First-principles data

Within LDA (VWN), tetragonal CrMnPt₆ (P4/mmm) is found to have a calculated bandgap energy of 0.00 eV.
K2NiF4-type Ca₂GeO₄ (I4/mmm) (biaxially strained by +1.5% in the (100) plane, cell otherwise fixed) was studied in DFT-LDA, where its orientationally averaged effective hole mass (harmonic average) equals 1.254 m_e.
Within GGA-PBEsol, monoclinic Hf₂Ti₄AgSb (Pm) is found to have a density of states N(E) averaged over approximately EF ± 0.2 eV of 0.864 states/eV per atom.
Within BLYP, rhombohedral InSiP (R3m) is found to have an average electron effective mass of 0.05 m_e.
Within GGA-PBEsol, orthorhombic Co₆Cu₂FeNi (Amm2) is found to have a mass density of 9.289 g/cm3, a mean NN distance of 2.444 Å, a unit cell dimension a of 4.011 Å, a b-axis lattice constant of 2.461 Å, a cell parameter along the c axis of 21.56 Å and an avg. NN distance at the Cu site (12 neighbors) of 2.497 Å.
Within GGA-PBEsol, monoclinic HfV₂NiSi₄ (Pm) is found to have a density of states N(E) averaged over approximately EF ± 0.2 eV of 0.634 states/eV per atom.
Pd4Cd3Al (I4/mmm) was studied in r²SCAN+rVV10, where its atomic volume equals 16.0 A^3/atom.
Within GGA-PBEsol, K2HfTaO6 (P4/mmm) (P4/mmm order with 33% unlike pairs) is found to have a density of states N(E) averaged over approximately EF ± 0.4 eV of 0.517 states/eV per atom and an energy relative to the Fm3̄m ordering of 20.45 meV/atom.
Within HSE, rhombohedral SrSnTi₂O₆ (R3) (cell parameters taken from SrSnHf₂O₆) is found to have a calculated Eg^dir of 2.924 eV and an orientationally averaged effective hole mass (harmonic average) of 1.184 m_e.
tetragonal Mn₆SiGeC₂ (I4̄2m) ((001) in-plane biaxial strain of +1%) was studied in GGA-PBEsol (remark: doubtful), where its magnetic moment per atom equals 0.18 μB per atom.
Within GGA-PBEsol, GdAu6Si2 (P4/mmm) is found to have an atomic volume of 17.6 A^3/atom.
monoclinic CsKPH₅ (Cm) was studied in SCAN, where its ΔEf equals -0.12 eV atom⁻¹.
Within r²SCAN, Ba3SrFe2O6 (C2) is found to have a magnetic moment per atom of 0.50 μB per atom.
Within GGA-PBEsol, cubic Ir₃Cd₇ (Im3̄m) is found to have an atomic volume of 20.5 A^3/atom.
trigonal Li₄Ga₄Se₇Te (P3m1) was studied in r²SCAN+D3(BJ), where its atomic volume equals 22.1 A^3/atom.
Within DFT-LDA, hexagonal Te₂Se (P6₃mc) (P63mc before relaxation) is found to have a ΔEf of 0.01 eV atom⁻¹.
trigonal Cd₂SnS₃ (P3̄m1) was studied in RPA@r²SCAN (remark: doubtful: it includes the strain energy of another functional's geometry), where its ΔEf equals -0.67 eV atom⁻¹.
Within r²SCAN, a sheet of InS is found to have an E_vac − E_CBM of 4.37 eV.
β-InSe (under uniaxial strain of +1% in the [0001] direction) was studied in HSE06+D3, where its atomic volume equals 30.5 A^3/atom.
orthorhombic NiAl₃ (Pmmm) ((001) in-plane biaxial strain of -1.6%) was studied in SCAN (remark: doubtful: it relaxed to a cell whose proportions differ from the given one's by over 8%), where its density of states N(E) averaged over approximately EF ± 0.2 eV equals 0.374 states/eV per atom, its mean Fermi velocity ⟨vF⟩ equals 8.281 10⁵ m/s, its energy relative to the unstrained structure equals 1.953 meV/atom and its average in-plane normal stress (+ tensile, − compressive) equals 0.669 GPa.
orthorhombic C₇Br₉N (Fdd2) was studied in PET-OMAD-S+D3(BJ) (machine-learned potential), where its atomic volume equals 21.4 A^3/atom.
tetragonal Ta₅WMn₄ (P4/mmm) (at 3 GPa) was studied in r²SCAN, where its unit cell dimension a equals 3.069 Å, its cell parameter along the c axis equals 15.45 Å, its mass density equals 14.94 g/cm3, its mean NN distance equals 2.654 Å, its shortest Mn nearest-neighbour distance equals 2.642 Å and its maximum distance from Mn to its first-shell neighbors equals 2.649 Å.
orthorhombic NiPt₂Cu₅ (Pmmm) was studied in EAM (force field) (remark: doubtful: it relaxed to a cell whose proportions differ from the given one's by over 8%), where its lowest zone-centre optic mode frequency (negative when imaginary) equals 68.67 cm^-1.
Within r²SCAN-L, rock-salt InP (biaxially strained by -1.5% in the (001) plane, cell otherwise fixed) is found to have a density of states N(E) averaged over approximately EF ± 0.2 eV of 0.520 states/eV per atom, a mean Fermi velocity ⟨vF⟩ of 6.595 10⁵ m/s, an energy relative to the unstrained structure of 5.937 meV/atom and an average in-plane normal stress (+ tensile, − compressive) of -3.196 GPa.